First-principles data

compound; symmetry; case; measured; theory; remark; result
Zr2SrBaO6; #38; (010) plane strained biaxially by -1.5%; -; DFT (PBE); -; "maximum first-shell bond length around oxygen 2.114 Å; out-of-plane strain normal to (010) 1.030 %"
TiAl2PbO6; #123; at 5 gigapascals; -; DFT (PBE); -; "length of lattice vector a 3.679 Å; unit cell dimension c 7.395 Å; crystal density 6.719 g/cm³; average nearest-neighbor distance 1.971 Å; minimum first-shell distance around Pb 2.601 Å; maximum first-shell bond length around lead 2.813 Å"
Al2GaIn2Sb5; #8; (001) plane strained biaxially by -3%; -; vdW-DF2; -; volume 34.6 A^3/atom
Ni2LaGe2; #139; [001] axis strained uniaxially by +0.5%; -; PET-OMat-S (machine-learned potential); without LO-TO splitting; maximum zone-center phonon frequency (no LO-TO splitting) 233 cm⁻¹
anti-Ruddlesden–Popper Ba4As2O; #139; (100) plane strained biaxially by +1.6%; -; PBE+D3(BJ); -; calculated energy band gap 0.60 eV
GeSn7; P-43m; +0.8% uniaxial strain along [110]; -; PET-OMat-S (machine-learned potential); -; "E(ε) − E(0) 0.295 meV per atom; σ (uniaxial, tension positive) 0.380 GPa"
TiPtSi2; P21/m; +2.25% biaxial strain in the (001) plane; -; PET-MAD-S 1.6 (machine-learned potential); doubtful: it relaxed to a cell whose proportions differ from the given one's by over 8%; "E(ε) − E(0) 3.759 meV per atom; average in-plane stress (tensile positive) 1.680 GPa"
SiZrO4; #119; (001) plane strained biaxially by -2.4%; unstrained SiZrO4 (amorphous): band gap 6.0 eV; PBE0@PBE; -; calculated energy band gap 5.82 eV